{"compound": "moncheite (platinum ditelluride)", "system": "r2SCAN-optimized geometry", "method": "LAK + Boltzmann transport with a constant mean free path", "remark": "the same calculation in r2SCAN missed its lab check; without dispersion, so weakly bound layers or chains may lie too far apart", "ordinary low-field Hall coefficient R_H for B ∥ a at 295 K (negative for electrons) [×10⁻¹⁰ m³/C]": -13.0, "low-field ordinary R_H (295 K, H ∥ c) [×10⁻¹⁰ m³/C]": -7.94, "low-field ordinary Hall constant at 295 K, averaged over field directions (positive if hole-like) [×10⁻¹⁰ m³/C]": -11.3}
{"compound": "C15 HfNi2", "space_group": "Fd-3m, cubic", "method": "r2SCAN + Boltzmann transport with electron-phonon scattering", "remark": "this method missed its lab check on Hall coefficients for a constant mean free path", "295 K ordinary Hall coeff. (low field, − for electrons, + for holes) [×10⁻¹⁰ m³/C]": -2.40, "μ_Hall (T = 295 K, e-ph scattering only) [cm²/Vs]": 4.2}
{"compound": "SrCu2Sn2", "space_group": "C2/m", "system": "r2SCAN structure, axes b < c < a", "method": "HSE06 + Boltzmann transport with a constant relaxation time", "remark": "the same calculation in r2SCAN missed its lab check on Hall coefficients for a constant mean free path", "low-field ordinary Hall constant at 295 K, averaged over field directions (positive if hole-like) [×10⁻¹⁰ m³/C]": 1.64}
{"compound": "Zr5CdPb3", "space_group": "P6_3/mcm, hexagonal", "system": "r2SCAN-optimized geometry", "method": "r2SCAN + Boltzmann transport with a constant relaxation time", "remark": "this method missed its lab check on Hall coefficients for a constant mean free path; so anisotropic that a polycrystal's value can lie far from the mean", "ordinary low-field Hall coefficient R_H for B ∥ a at 295 K (negative for electrons) [×10⁻¹⁰ m³/C]": -5.52, "low-field ordinary R_H (295 K, H ∥ c) [×10⁻¹⁰ m³/C]": 13.4, "low-field ordinary Hall constant at 295 K, averaged over field directions (positive if hole-like) [×10⁻¹⁰ m³/C]": 0.774}
{"compound": "ZrMo2 Laves phase", "system": "r2SCAN-optimized geometry", "method": "r2SCAN + Boltzmann transport with a constant mean free path", "remark": "this method missed its lab check; the bands' parts of the mean Hall coefficient nearly cancel, so unequal scattering could change even its sign", "295 K ordinary Hall coeff. (low field, − for electrons, + for holes) [×10⁻¹⁰ m³/C]": 0.202}
{"compound": "Heusler Ni2ZrIn", "system": "r2SCAN-optimized geometry", "method": "PBEsol + Boltzmann transport with a constant relaxation time", "remark": "the same calculation in r2SCAN missed its lab check on Hall coefficients for a constant mean free path; the mean Hall coefficient's sign depends on the scattering that is assumed", "295 K ordinary Hall coeff. (low field, − for electrons, + for holes) [×10⁻¹⁰ m³/C]": 0.082}
{"compound": "LuRhIn", "space_group": "Pnma", "system": "r2SCAN structure, axes b < a < c", "method": "r2SCAN with spin–orbit coupling + Boltzmann transport with a constant relaxation time", "remark": "the same calculation in r2SCAN missed its lab check on Hall coefficients for a constant mean free path; so anisotropic that a polycrystal's value can lie far from the mean", "ordinary low-field Hall coefficient R_H for B ∥ a at 295 K (negative for electrons) [×10⁻¹⁰ m³/C]": 4.09, "weak-field ordinary Hall coefficient at 295 K with the magnetic field along the b axis [×10⁻¹⁰ m³/C]": 5.48, "low-field ordinary R_H (295 K, H ∥ c) [×10⁻¹⁰ m³/C]": 3.50, "low-field ordinary Hall constant at 295 K, averaged over field directions (positive if hole-like) [×10⁻¹⁰ m³/C]": 4.36}
{"compound": "NbNiAs", "space_group": "Pnma, orthorhombic", "system": "after r2SCAN structural relaxation, unit cell with b < a < c", "method": "HSE06 + Boltzmann transport with a constant relaxation time", "remark": "the same calculation in r2SCAN missed its lab check on Hall coefficients for a constant mean free path", "ordinary low-field Hall coefficient R_H for B ∥ a at 295 K (negative for electrons) [×10⁻¹⁰ m³/C]": 21.3, "weak-field ordinary Hall coefficient at 295 K with the magnetic field along the b axis [×10⁻¹⁰ m³/C]": 38.3, "low-field ordinary R_H (295 K, H ∥ c) [×10⁻¹⁰ m³/C]": -34.6, "low-field ordinary Hall constant at 295 K, averaged over field directions (positive if hole-like) [×10⁻¹⁰ m³/C]": 8.31}
{"compound": "LaCu2Ge2", "space_group": "I4/mmm, tetragonal", "system": "r2SCAN-optimized geometry", "method": "HSE06 + Boltzmann transport with a constant mean free path", "remark": "the same calculation in r2SCAN missed its lab check", "ordinary low-field Hall coefficient R_H for B ∥ a at 295 K (negative for electrons) [×10⁻¹⁰ m³/C]": 4.63, "low-field ordinary R_H (295 K, H ∥ c) [×10⁻¹⁰ m³/C]": 1.56, "low-field ordinary Hall constant at 295 K, averaged over field directions (positive if hole-like) [×10⁻¹⁰ m³/C]": 3.60}
{"compound": "ZrCuGe", "space_group": "Pnma, orthorhombic", "system": "after r2SCAN structural relaxation, unit cell with b < a < c", "method": "PBEsol + Boltzmann transport with a constant relaxation time", "remark": "the same calculation in r2SCAN missed its lab check on Hall coefficients for a constant mean free path", "ordinary low-field Hall coefficient R_H for B ∥ a at 295 K (negative for electrons) [×10⁻¹⁰ m³/C]": 4.11, "weak-field ordinary Hall coefficient at 295 K with the magnetic field along the b axis [×10⁻¹⁰ m³/C]": 3.72, "low-field ordinary R_H (295 K, H ∥ c) [×10⁻¹⁰ m³/C]": 2.90, "low-field ordinary Hall constant at 295 K, averaged over field directions (positive if hole-like) [×10⁻¹⁰ m³/C]": 3.58}
{"compound": "ZrNiAl-type LaPtSn", "system": "r2SCAN-optimized geometry", "method": "r2SCAN with spin–orbit coupling + Boltzmann transport with a constant relaxation time", "remark": "the same calculation in r2SCAN missed its lab check on Hall coefficients for a constant mean free path; the mean Hall coefficient's sign depends on the scattering that is assumed; so anisotropic that a polycrystal's value can lie far from the mean", "ordinary low-field Hall coefficient R_H for B ∥ a at 295 K (negative for electrons) [×10⁻¹⁰ m³/C]": -1.74, "low-field ordinary R_H (295 K, H ∥ c) [×10⁻¹⁰ m³/C]": -2.77, "low-field ordinary Hall constant at 295 K, averaged over field directions (positive if hole-like) [×10⁻¹⁰ m³/C]": -2.08}
{"compound": "Tl2PdSe2", "space_group": "Pbam, orthorhombic", "system": "r2SCAN cell and atomic positions, with b > a > c", "method": "r2SCAN with spin–orbit coupling + Boltzmann transport with a constant mean free path", "remark": "the same calculation in r2SCAN missed its lab check; without dispersion, so weakly bound layers or chains may lie too far apart; its Fermi surface is small, so slight doping could change this greatly; it has a gap, or nearly one, in some functional, so may be no metal; so anisotropic that a polycrystal's value can lie far from the mean", "ordinary low-field Hall coefficient R_H for B ∥ a at 295 K (negative for electrons) [×10⁻¹⁰ m³/C]": -85.8, "weak-field ordinary Hall coefficient at 295 K with the magnetic field along the b axis [×10⁻¹⁰ m³/C]": -622, "low-field ordinary R_H (295 K, H ∥ c) [×10⁻¹⁰ m³/C]": -112, "low-field ordinary Hall constant at 295 K, averaged over field directions (positive if hole-like) [×10⁻¹⁰ m³/C]": -273}
{"compound": "B1 scandium antimonide", "system": "r2SCAN-optimized geometry", "method": "PBEsol + Boltzmann transport with a constant relaxation time", "remark": "the same calculation in r2SCAN missed its lab check on Hall coefficients for a constant mean free path; without dispersion, so weakly bound layers or chains may lie too far apart; the mean Hall coefficient's sign depends on the scattering that is assumed", "295 K ordinary Hall coeff. (low field, − for electrons, + for holes) [×10⁻¹⁰ m³/C]": 2.08}
{"compound": "fcc barium", "system": "r2SCAN-optimized geometry", "method": "r2SCAN + Boltzmann transport with a constant mean free path", "remark": "this method missed its lab check; the lattice has imaginary phonons at 295 K in one or more functionals", "295 K ordinary Hall coeff. (low field, − for electrons, + for holes) [×10⁻¹⁰ m³/C]": 27.2}
{"compound": "Na3AgIn2", "space_group": "Fd-3m, cubic", "system": "r2SCAN-optimized geometry", "method": "r2SCAN + Boltzmann transport with a constant mean free path", "remark": "this method missed its lab check; may not be converged", "295 K ordinary Hall coeff. (low field, − for electrons, + for holes) [×10⁻¹⁰ m³/C]": 5.83}
{"compound": "δ-Ni2Al3", "space_group": "P-3m1", "system": "r2SCAN structure", "method": "PBEsol + Boltzmann transport with a constant mean free path", "remark": "the same calculation in r2SCAN missed its lab check", "ordinary low-field Hall coefficient R_H for B ∥ a at 295 K (negative for electrons) [×10⁻¹⁰ m³/C]": 1.71, "low-field ordinary R_H (295 K, H ∥ c) [×10⁻¹⁰ m³/C]": 3.10, "low-field ordinary Hall constant at 295 K, averaged over field directions (positive if hole-like) [×10⁻¹⁰ m³/C]": 2.17}
{"compound": "B2 ScAg", "space_group": "Pm-3m, cubic", "system": "r2SCAN-optimized geometry", "method": "r2SCAN with spin–orbit coupling + Boltzmann transport with a constant mean free path", "remark": "the same calculation in r2SCAN missed its lab check", "295 K ordinary Hall coeff. (low field, − for electrons, + for holes) [×10⁻¹⁰ m³/C]": 0.499}
{"compound": "BaPt5", "space_group": "P6/mmm, hexagonal", "system": "r2SCAN-optimized geometry", "method": "r2SCAN + Boltzmann transport with a constant relaxation time", "remark": "this method missed its lab check on Hall coefficients for a constant mean free path; the mean Hall coefficient's sign depends on the scattering that is assumed; may not be converged", "ordinary low-field Hall coefficient R_H for B ∥ a at 295 K (negative for electrons) [×10⁻¹⁰ m³/C]": 1.15, "low-field ordinary R_H (295 K, H ∥ c) [×10⁻¹⁰ m³/C]": 3.25, "low-field ordinary Hall constant at 295 K, averaged over field directions (positive if hole-like) [×10⁻¹⁰ m³/C]": 1.85}
{"compound": "LaIrIn5", "space_group": "P4/mmm, tetragonal", "system": "r2SCAN-optimized geometry", "method": "r2SCAN with spin–orbit coupling + Boltzmann transport with a constant relaxation time", "remark": "the same calculation in r2SCAN missed its lab check on Hall coefficients for a constant mean free path", "ordinary low-field Hall coefficient R_H for B ∥ a at 295 K (negative for electrons) [×10⁻¹⁰ m³/C]": 0.604, "low-field ordinary R_H (295 K, H ∥ c) [×10⁻¹⁰ m³/C]": -4.77, "low-field ordinary Hall constant at 295 K, averaged over field directions (positive if hole-like) [×10⁻¹⁰ m³/C]": -1.19}
{"compound": "CsCl-type MgHg", "system": "r2SCAN-optimized geometry", "method": "PBEsol + Boltzmann transport with a constant relaxation time", "remark": "the same calculation in r2SCAN missed its lab check on Hall coefficients for a constant mean free path; the mean Hall coefficient's sign depends on the scattering that is assumed", "295 K ordinary Hall coeff. (low field, − for electrons, + for holes) [×10⁻¹⁰ m³/C]": -0.046}
{"compound": "ZrW2", "space_group": "Fd-3m", "system": "r2SCAN structure", "method": "LAK + Boltzmann transport with a constant relaxation time", "remark": "the same calculation in r2SCAN missed its lab check on Hall coefficients for a constant mean free path; the mean Hall coefficient's sign depends on the scattering that is assumed", "295 K ordinary Hall coeff. (low field, − for electrons, + for holes) [×10⁻¹⁰ m³/C]": 0.693}
{"compound": "cubic Laves phase NaPt2", "system": "r2SCAN-optimized geometry", "method": "r2SCAN with spin–orbit coupling + Boltzmann transport with a constant mean free path", "remark": "the same calculation in r2SCAN missed its lab check", "295 K ordinary Hall coeff. (low field, − for electrons, + for holes) [×10⁻¹⁰ m³/C]": 1.81}
{"compound": "TaNi2Te2", "space_group": "Pnma, orthorhombic", "system": "after r2SCAN structural relaxation, unit cell with b < a < c", "method": "r2SCAN with spin–orbit coupling + Boltzmann transport with a constant mean free path", "remark": "the same calculation in r2SCAN missed its lab check; without dispersion, so weakly bound layers or chains may lie too far apart; the mean Hall coefficient's sign depends on the scattering that is assumed; so anisotropic that a polycrystal's value can lie far from the mean; numerically unsure, as it hardly conducts in one direction", "ordinary low-field Hall coefficient R_H for B ∥ a at 295 K (negative for electrons) [×10⁻¹⁰ m³/C]": 7.48, "weak-field ordinary Hall coefficient at 295 K with the magnetic field along the b axis [×10⁻¹⁰ m³/C]": -14.9, "low-field ordinary R_H (295 K, H ∥ c) [×10⁻¹⁰ m³/C]": 5.75, "low-field ordinary Hall constant at 295 K, averaged over field directions (positive if hole-like) [×10⁻¹⁰ m³/C]": -0.564}
{"compound": "Rh2As", "space_group": "Fm-3m, cubic", "system": "r2SCAN-optimized geometry", "method": "r2SCAN + Boltzmann transport with a constant mean free path", "remark": "this method missed its lab check", "295 K ordinary Hall coeff. (low field, − for electrons, + for holes) [×10⁻¹⁰ m³/C]": 2.76}
{"compound": "La7Ni3", "space_group": "P6_3mc, hexagonal", "system": "r2SCAN-optimized geometry", "method": "r2SCAN with spin–orbit coupling + Boltzmann transport with a constant mean free path", "remark": "the same calculation in r2SCAN missed its lab check", "ordinary low-field Hall coefficient R_H for B ∥ a at 295 K (negative for electrons) [×10⁻¹⁰ m³/C]": 2.62, "low-field ordinary R_H (295 K, H ∥ c) [×10⁻¹⁰ m³/C]": -12.7, "low-field ordinary Hall constant at 295 K, averaged over field directions (positive if hole-like) [×10⁻¹⁰ m³/C]": -2.47}
{"compound": "CaPtIn", "space_group": "Pnma, orthorhombic", "system": "after r2SCAN structural relaxation, unit cell with b < a < c", "method": "LAK + Boltzmann transport with a constant mean free path", "remark": "the same calculation in r2SCAN missed its lab check; so anisotropic that a polycrystal's value can lie far from the mean", "ordinary low-field Hall coefficient R_H for B ∥ a at 295 K (negative for electrons) [×10⁻¹⁰ m³/C]": 2.92, "weak-field ordinary Hall coefficient at 295 K with the magnetic field along the b axis [×10⁻¹⁰ m³/C]": -3.02, "low-field ordinary R_H (295 K, H ∥ c) [×10⁻¹⁰ m³/C]": 2.51, "low-field ordinary Hall constant at 295 K, averaged over field directions (positive if hole-like) [×10⁻¹⁰ m³/C]": 0.803}
{"compound": "InNbS2", "space_group": "P-6m2, hexagonal", "system": "r2SCAN-optimized geometry", "method": "HSE06 + Boltzmann transport with a constant relaxation time", "remark": "the same calculation in r2SCAN missed its lab check on Hall coefficients for a constant mean free path", "ordinary low-field Hall coefficient R_H for B ∥ a at 295 K (negative for electrons) [×10⁻¹⁰ m³/C]": 2.64, "low-field ordinary R_H (295 K, H ∥ c) [×10⁻¹⁰ m³/C]": 1.33, "low-field ordinary Hall constant at 295 K, averaged over field directions (positive if hole-like) [×10⁻¹⁰ m³/C]": 2.21}
{"compound": "ScNi2", "space_group": "Fd-3m", "system": "r2SCAN structure", "method": "LAK + Boltzmann transport with a constant relaxation time", "remark": "the same calculation in r2SCAN missed its lab check on Hall coefficients for a constant mean free path", "295 K ordinary Hall coeff. (low field, − for electrons, + for holes) [×10⁻¹⁰ m³/C]": 3.19}
{"compound": "Pd5HgAs", "space_group": "P4/mmm, tetragonal", "system": "r2SCAN-optimized geometry", "method": "r2SCAN with spin–orbit coupling + Boltzmann transport with a constant relaxation time", "remark": "the same calculation in r2SCAN missed its lab check on Hall coefficients for a constant mean free path; a component's sign depends on the scattering that is assumed", "ordinary low-field Hall coefficient R_H for B ∥ a at 295 K (negative for electrons) [×10⁻¹⁰ m³/C]": 0.862, "low-field ordinary R_H (295 K, H ∥ c) [×10⁻¹⁰ m³/C]": -1.37, "low-field ordinary Hall constant at 295 K, averaged over field directions (positive if hole-like) [×10⁻¹⁰ m³/C]": 0.119}
{"compound": "ZrCo3B2", "space_group": "R-3m", "system": "r2SCAN structure", "method": "LAK + Boltzmann transport with a constant relaxation time", "remark": "the same calculation in r2SCAN missed its lab check on Hall coefficients for a constant mean free path; so anisotropic that a polycrystal's value can lie far from the mean", "ordinary low-field Hall coefficient R_H for B ∥ a at 295 K (negative for electrons) [×10⁻¹⁰ m³/C]": 3.56, "low-field ordinary R_H (295 K, H ∥ c) [×10⁻¹⁰ m³/C]": -1.90, "low-field ordinary Hall constant at 295 K, averaged over field directions (positive if hole-like) [×10⁻¹⁰ m³/C]": 1.74}
{"compound": "AuCu3-type YTl3", "method": "PBEsol + Boltzmann transport with electron-phonon scattering", "remark": "the same calculation in r2SCAN missed its lab check on Hall coefficients for a constant mean free path", "295 K ordinary Hall coeff. (low field, − for electrons, + for holes) [×10⁻¹⁰ m³/C]": -2.51, "μ_Hall (T = 295 K, e-ph scattering only) [cm²/Vs]": 16}
{"compound": "LaCuGe2", "space_group": "Cmcm, orthorhombic", "system": "r2SCAN cell and atomic positions, with b > a > c", "method": "r2SCAN with spin–orbit coupling + Boltzmann transport with a constant relaxation time", "remark": "the same calculation in r2SCAN missed its lab check on Hall coefficients for a constant mean free path; the mean Hall coefficient's sign depends on the scattering that is assumed; so anisotropic that a polycrystal's value can lie far from the mean", "ordinary low-field Hall coefficient R_H for B ∥ a at 295 K (negative for electrons) [×10⁻¹⁰ m³/C]": 0.948, "weak-field ordinary Hall coefficient at 295 K with the magnetic field along the b axis [×10⁻¹⁰ m³/C]": 1.92, "low-field ordinary R_H (295 K, H ∥ c) [×10⁻¹⁰ m³/C]": -0.507, "low-field ordinary Hall constant at 295 K, averaged over field directions (positive if hole-like) [×10⁻¹⁰ m³/C]": 0.787}